Calculated properties

clean Mo(110) surface, reaction Hf(NEtMe)4 → C12H31HfN4* + H* (by C-H scission; Hf(NEtMe)4 = tetrakis(ethylmethylamido)hafnium), 1.12 nm² cell, gas at 10 Pa by transition-state theory on rev-vdW-DF2//r2SCAN+rVV10 (remark: this method missed its lab check on sticking probabilities; crowded by its periodic images) => log10 of the net rate per site in s⁻¹ at 150 °C, for this reaction in the absence of competing ones 4.1, log10 of the net rate per site in s⁻¹ at 250 °C, for this reaction in the absence of competing ones 4.1, log10 of the net rate per site in s⁻¹ at 350 °C, for this reaction in the absence of competing ones 4.0, log10 of the net rate per site in s⁻¹ at 450 °C, for this reaction in the absence of competing ones 4.0
adsorbate-free amorphous HfO2, reaction MoO2Cl2 → MoO2Cl* + Cl* at a full inhibitor layer of butanethiol (bound by BuSH → C4H9S* + H*; 0.8 per nm²), 1.19 nm² cell, gas at 10 Pa by transition-state theory on rev-vdW-DF2//r2SCAN+rVV10 (remark: not checked against measurements; an unconfirmed saddle; one patch of a glass that a learned potential made; the product can fall back, so it assumes a further step that takes 1 s; with estimated vibrations) => log10 of the net rate per site in s⁻¹ at 250 °C, for this reaction in the absence of competing ones 0.7, log10 of the net rate per site in s⁻¹ at 400 °C, for this reaction in the absence of competing ones 0.8, log10 of the net rate per site in s⁻¹ at 550 °C, for this reaction in the absence of competing ones -1.2
SiOCH model surface of methylated a-SiO2 (2.8 Si-CH3/nm², 1.4 OH/nm²), reaction O-H* + Ru(acac)2(CO)2 → O-Ru(acac)(CO)2* + Hacac (Ru(acac)2(CO)2 = bis(acetylacetonato)dicarbonylruthenium), 1.45 nm² cell, gas at 10 Pa by transition-state theory on r2SCAN+rVV10 (remark: this method missed its lab check on sticking probabilities; one patch of a glass that a learned potential made; the product can fall back, so it assumes a further step that takes 1 s; the slab may have a lower form) => log10 of the net rate per site in s⁻¹ at 150 °C, for this reaction in the absence of competing ones -9.8, log10 of the net rate per site in s⁻¹ at 250 °C, for this reaction in the absence of competing ones -8.9, log10 of the net rate per site in s⁻¹ at 350 °C, for this reaction in the absence of competing ones -7.2, log10 of the net rate per site in s⁻¹ at 450 °C, for this reaction in the absence of competing ones -6.0
W(110), with half a layer of O in threefold hollows (2×1), reaction H2 → H* + H* (on the surface's metal atoms), 1.13 nm² cell, gas at 10 Pa by transition-state theory on rev-vdW-DF2//r2SCAN+rVV10 (remark: r2SCAN+rVV10 missed its lab check on barriers; assumes that the H is carried off) => log10 of the net rate per site in s⁻¹ at 150 °C, for this reaction in the absence of competing ones 2.5, log10 of the net rate per site in s⁻¹ at 250 °C, for this reaction in the absence of competing ones 2.8, log10 of the net rate per site in s⁻¹ at 350 °C, for this reaction in the absence of competing ones 3.0, log10 of the net rate per site in s⁻¹ at 450 °C, for this reaction in the absence of competing ones 3.1
β-Si3N4(0001) with 6.0 OH/nm² and 6.0 NH/nm², reaction O-H* + HfCp(NMe2)3 → O-Hf(C5H5)(NMe2)2* + HNMe2 (HfCp(NMe2)3 = (cyclopentadienyl)tris(dimethylamido)hafnium), 1.50 nm² cell, gas at 10 Pa by transition-state theory on optB88-vdW//r2SCAN+rVV10 (remark: r2SCAN+rVV10 missed its lab check on sticking probabilities; an upper limit; no saddle was found; the slab has a lower form) => log10 of the net rate per site in s⁻¹ at 150 °C, for this reaction in the absence of competing ones 4.1, log10 of the net rate per site in s⁻¹ at 250 °C, for this reaction in the absence of competing ones 4.1, log10 of the net rate per site in s⁻¹ at 350 °C, for this reaction in the absence of competing ones 4.0, log10 of the net rate per site in s⁻¹ at 450 °C, for this reaction in the absence of competing ones 4.0
amorphous Al2O3 with 7.2 OH per nm², reaction O-H* + MoCl5 → O-MoCl4* + HCl at a full inhibitor layer of butyltrihydroxysilane (bound by Si(nBu)(OH)3 + OH* → SiC4H11O3* + H2O; 3.6 per nm²), less one molecule per cell,, 1.11 nm² cell, gas at 10 Pa by transition-state theory on optB88-vdW//r2SCAN+rVV10 (remark: not checked against measurements; a product has no bond to the surface, and might desorb; an unconfirmed saddle; one patch of a glass that a learned potential made; the reference layer relaxed to a lower form; the separated products may be too high; the slab has a lower form; with estimated vibrations) => log10 of the net rate per site in s⁻¹ at 250 °C, for this reaction in the absence of competing ones 4.1, log10 of the net rate per site in s⁻¹ at 400 °C, for this reaction in the absence of competing ones 4.1, log10 of the net rate per site in s⁻¹ at 550 °C, for this reaction in the absence of competing ones 4.0
bare TiN(100), reaction [C2H3O2]* + Mo(NtBu)2(NMe2)2 → NMe2* + [C2H3O2]Mo(NtBu)2(NMe2)* (Mo(NtBu)2(NMe2)2 = bis(tert-butylimido)bis(dimethylamido)molybdenum) at a full inhibitor layer of acetic acid (bound by AcOH → C2H3O2* + ½ H2; 5.6 per nm²), 1.78 nm² cell, gas at 10 Pa by transition-state theory on rev-vdW-DF2//r2SCAN+rVV10 (remark: not checked against measurements; from a constrained structure, not a true saddle; its electronic state is in doubt; the final products' energy is unknown; with estimated vibrations) => log10 of the net rate per site in s⁻¹ at 150 °C, for this reaction in the absence of competing ones -51.9, log10 of the net rate per site in s⁻¹ at 250 °C, for this reaction in the absence of competing ones -43.4, log10 of the net rate per site in s⁻¹ at 350 °C, for this reaction in the absence of competing ones -37.5
clean Ru(10-10) surface, reaction HfCl4 → HfCl3* + Cl*, 0.92 nm² cell, gas at 10 Pa by transition-state theory on optB88-vdW//r2SCAN+rVV10 (remark: r2SCAN+rVV10 missed its lab check on sticking probabilities; its electronic state is in doubt; r2SCAN+rVV10's magnetism here may be an artefact; the product can fall back, so it assumes a further step that takes 1 s) => log10 of the net rate per site in s⁻¹ at 150 °C, for this reaction in the absence of competing ones -1.5, log10 of the net rate per site in s⁻¹ at 250 °C, for this reaction in the absence of competing ones -1.1, log10 of the net rate per site in s⁻¹ at 350 °C, for this reaction in the absence of competing ones -0.8, log10 of the net rate per site in s⁻¹ at 450 °C, for this reaction in the absence of competing ones -0.6
clean Cu(111) surface, reaction Ru(EtCp)2 → C14H17Ru* + H* (by C-H scission; Ru(EtCp)2 = bis(ethylcyclopentadienyl)ruthenium) at a full inhibitor layer of pyrrole (bound by pyrrole → C4H4N* + ½ H2; 4.0 per nm²), less one molecule per cell,, 1.48 nm² cell, gas at 10 Pa by transition-state theory on rev-vdW-DF2//r2SCAN+rVV10 (remark: not checked against measurements; assumes that the H is carried off; with estimated vibrations) => log10 of the net rate per site in s⁻¹ at 150 °C, for this reaction in the absence of competing ones -8.6, log10 of the net rate per site in s⁻¹ at 250 °C, for this reaction in the absence of competing ones -7.1, log10 of the net rate per site in s⁻¹ at 350 °C, for this reaction in the absence of competing ones -6.0